First-principles data

monoclinic Ba2BiTaO6 by r2SCAN → Pugh's ratio B/G 2.95, longitudinal wave speed cL 4.98 km/s, shear sound velocity 2.40 km/s, mean sound speed 2.70 km/s, Debye temperature θD 321 K, theoretical minimum κL 0.87 W/mK
C6H4AgN3O3 (P-1, #2) by r²SCAN+rVV10 → pressure derivative of the band gap -61.3 meV/GPa, calculated change in band gap per unit volumetric strain 1.49 eV, calculated hydrostatic deformation potential of the lowest direct gap (dE/d ln V) 1.15 eV, hydrostatic bulk modulus 24.3 GPa
LaAlSi (P-6m2) by r2SCAN → Re(ε) at 633 nm -2.9, Im(ε) at 633 nm 12
K2LiMn(CO3)(PO4) (P2_1/m, #11) by r²SCAN+U → heat of formation -2.2 eV/atom
La2Ag2Ga3 (C2/m, #12) by r2SCAN → 11 component of the elastic stiffness tensor in Voigt notation 114 GPa, 12 component of the elastic stiffness tensor in Voigt notation 52.8 GPa, 13 component of the elastic stiffness tensor in Voigt notation 47.0 GPa, 22 component of the elastic stiffness tensor in Voigt notation 126 GPa, 23 component of the elastic stiffness tensor in Voigt notation 38.2 GPa, 33 component of the elastic stiffness tensor in Voigt notation 102 GPa
BaCu2Si (Pmmn, #59) by r2SCAN → Re(ε) at 633 nm -1.3, Im(ε) at 633 nm 14
TlBiMnF6 (P-31c, #163) by r²SCAN+U → mh (∥ ab) 5.7 m_e, mh* along c 5.1 m_e
AuSiAs (R3m, #160) by r2SCAN → mh (∥ ab) 1.2 m_e, mh* along c 0.095 m_e
KLi4Ag3Cl12 (Im-3, #204) by r2SCAN → total magnetic moment per atom 0.1 μB/atom
Ti6Mn5Rh (Immm, #71) by r2SCAN → volume 14 Å³/atom
YCoSn (C2/m, #12) by r2SCAN → total magnetic moment per atom 0.0 μB/atom
Cu2PtBr6 (R-3) by r²SCAN+rVV10 → density-of-states mass of conduction electrons 4.2 m_e, effective density of states for electrons at room temperature 2.1e+20 per cm³, CB1–CB2 separation 0.19 eV, effective mass of holes 3.1 m_e, m*_DOS,h 8.6 m_e, effective DOS Nv (T = 300 K) 6.3e+20 per cm³
ZrNi2Ir (Pmmn, #59) by r2SCAN → shortest Ni–Ir bond length 2.55 Å, shortest Zr–Ni bond length 2.72 Å
Ag3GaBr2F6 (C2/m, #12) by r2SCAN → unscreened plasma frequency 1.04 eV, vF,rms 1.58 ×10⁵ m/s, ρ0 × λ 77.7 ×10⁻¹⁶ Ω m², minimum plasma frequency 0.38 eV, largest principal plasma frequency 1.41 eV, figure of merit ρλ along the optimal transport axis 44.1 ×10⁻¹⁶ Ω m²
Ce(AsO4)F (Pnma, #62) by r2SCAN → shortest As–O bond length 1.67 Å, shortest Ce–O bond length 2.22 Å, shortest Ce–F bond length 2.24 Å
Ni4AgZn5 (P4/mmm, #123) by r2SCAN → Re(ε) at 633 nm -8.9, Im(ε) at 633 nm 12